DFT-LDA gives the (100) facet of NiAl<sub>2</sub> (I4/mmm) (d<sub>slab</sub> = 4.0 Å) (remark: doubtful: it includes the strain energy of another functional's geometry) a surface energy γ of 1.67 J/m2. DFT (PBEsol) predicts that the (100) facet of sodium monouranate (Pbam) (d<sub>slab</sub> = 8.5 Å) has a surface energy γ of 0.53 J/m2. DFT (PBEsol) predicts that the (110) surface of Sr2Pt2GaAl (Ibam) (11.4 Å film) has a surface energy γ of 0.92 J/m2. GAM gives the (110) facet of Rh<sub>4</sub>PtGa<sub>5</sub> (P4/mmm) (d<sub>slab</sub> = 8.3 Å) (remark: doubtful: it includes the strain energy of another functional's geometry) a surface energy γ of 1.45 J/m2.